With HSE06 ΔSCF on r²SCAN+rVV10 geometries, we obtain for a surface Hf atom (bonded to 7 O, and to Cl of the adsorbate; 3.3 Å below the adsorbate-free surface's top heavy atom) beside intact adsorbed SiMe2Cl2 on amorphous HfO2 surface with OH at an areal density of 6.7 nm⁻² (θ = 0.84 nm⁻²) (remark: its lab check passed, but had no case like this; one small patch, and a learned potential made the glass; its calibration, in a metal, may not carry over; at best metastable, as a reacted form is lower; a bond of the surface opens; less sure for a transition metal in a compound) a core-level Hf 4f7/2 binding energy (from the vacuum level of the adsorbate-free surface, calibrated to one measured line) of 20.94 eV.